formula, symmetry, system, method, RPA reaction energy for release of solid tellurium [eV per Te atom]
Na2MgSc2Te5, #156, -, the RPA on a reaction (on r²SCAN's orbitals), 2.02
CaMg3Te4, #123, reaction: release_Te, the RPA on a reaction (on r²SCAN's orbitals), 2.03